DFT results

## tetragonal NbMoAl6 [P4/mmm]
r2SCAN meta-GGA results
states at the Fermi level: 0.11 per eV per atom

## tetragonal Ni2RhCu [P4/mmm]
r2SCAN meta-GGA results
log moment slope with log volume: 1.01
hydrostatic bulk modulus: 208 GPa

## thiospinel CuIr2S4 [Fd-3m]
r2SCAN meta-GGA results
interband ε2 (3 eV): 13
interband ε2 (5 eV): 6.1

## tetragonal La5InGa2 [I4/mcm]
r2SCAN meta-GGA results
mean Bader charge (La): 1.04 e
mean Bader charge (In): -2.00 e
mean Bader charge (Ga): -1.59 e

## monoclinic C40H26Br2 [C2]
r2SCAN+rVV10 results
shear modulus: 4.2 GPa
Young's modulus: 11.0 GPa
Poisson ratio: 0.33
density: 1.55 g/cm³
hydrostatic bulk modulus: 10.4 GPa
universal anisotropy index: 1.3

## monoclinic NiZr2S4 [Cm]
r2SCAN meta-GGA results
hole mass (at 16° from [10−1]): 0.37 m_e
hole mass (along b): 0.39 m_e
hole mass (at 27° from [101]): 1.3 m_e

## orthorhombic Y3Ru3Zn [Cmcm]
r2SCAN meta-GGA results
plasma frequency: 3.02 eV
rms Fermi velocity: 3.30 ×10⁵ m/s
resistivity times mean free path: 20.1 ×10⁻¹⁶ Ω m²
lowest plasma frequency: 2.77 eV
highest plasma frequency: 3.42 eV
resistivity times mean free path along best axis: 17.6 ×10⁻¹⁶ Ω m²

## Mg(HSO4)2·H2O [P21/c]
HSE06 hybrid DFT results
calculated band gap: 8.07 eV

## monoclinic Li5NpSe5 [C2/m]
r2SCAN meta-GGA results
formation energy: -1.35 eV per atom

## ZrVGe [P4/nmm]
r2SCAN meta-GGA results
remark: With all its spins parallel, the crystal lies 12 meV per spin above this order in r2SCAN, which is far less than in the model. So its spins don't follow the model, and none of these values can be relied on
mean spins with what they induce (V): 0.77 μB

## monoclinic RbTcF5 [C2/c]
r2SCAN meta-GGA results
field gradient Vzz (Rb): -0.77 ×10²¹ V/m²
field gradient's asymmetry (Rb): 0.45
quadrupole coupling size (Rb): 2.49 MHz
highest NQR line (Rb): 1.29 MHz
field gradient Vzz (Tc): 18.6 ×10²¹ V/m²
field gradient's asymmetry (Tc): 0.04

## CrH2 [I4/mmm]
r2SCAN meta-GGA results
interband ε2 (3 eV): 9.2
interband ε2 (5 eV): 5.4

## orthorhombic Ca4Ni3Zn [Pmm2]
r2SCAN meta-GGA results
formation energy: -0.12 eV per atom

## orthorhombic Sc2RuP [Amm2]
r2SCAN meta-GGA results
mean Bader basin volume (Sc): 11.2 Å³
mean Bader basin volume (Ru): 25.2 Å³
mean Bader basin volume (P): 22.6 Å³

## tetragonal Mg5Ag3 [I4/mcm]
r2SCAN meta-GGA results
plasma frequency: 4.79 eV
rms Fermi velocity: 10.5 ×10⁵ m/s
resistivity times mean free path: 23.7 ×10⁻¹⁶ Ω m²
lowest plasma frequency: 4.73 eV
highest plasma frequency: 4.83 eV
resistivity times mean free path along best axis: 23.5 ×10⁻¹⁶ Ω m²

## cubic TaWCr2 [Fm-3m]
r2SCAN meta-GGA results
unscreened plasma energy of free electrons: 6.24 eV
lowest plasmon: 16.93 eV
sunlight absorbed by an opaque piece: 38 %
daylight through a 10 nm film: 15 %
mean interband ε2 from 800 to 2500 nm: 36